Ga4 S3 Se1 (P3m1), S_Se[0], relative to the pure elements, supercell of 32 atoms; LDA (remark: doubtful: it includes the strain energy of another functional's geometry); defect formation energy: -0.54 eV
Hf1 N3 Ti1 V1 (P3m1), Va_Hf[0], relative to the pure elements, supercell of 24 atoms; GGA-PBEsol; defect formation energy: 2.28 eV
Cu2 Hf1 S4 Zn1 (I-4), Zn_Hf[0], relative to the pure elements, supercell of 32 atoms; GGA-PBEsol; defect formation energy: 2.85 eV
CuPt-ordered Ga2PAs (R3m), neutral P vacancy, 28-atom cell, from the pure elements; GGA-PBEsol; defect formation energy: 3.47 eV
2H-SiC (P63mc), neutral C vacancy, 48-atom cell, Si-rich; vdW-DF-C09 (remark: doubtful: it includes the strain energy of another functional's geometry); defect formation energy: 4.36 eV
K2MgZnF6 (Fm-3m), neutral Cu interstitial, 30-atom cell, from the pure elements; revPBE+D3 (remark: doubtful: it includes the strain energy of another functional's geometry); defect formation energy: 6.00 eV
Hf2 Se6 Ti1 (P-3m1), V_Se[0] (site 1 of 3), relative to the pure elements, supercell of 36 atoms; PET-OMat-S (machine-learned potential) (remark: doubtful: it includes the strain energy of another functional's geometry); defect formation energy: 3.04 eV
Al1 Ga3 In4 N8 (P-4), V_Ga[0] (site 2 of 2), relative to the pure elements, supercell of 32 atoms; RPBE (remark: doubtful: it includes the strain energy of another functional's geometry); defect formation energy: 6.63 eV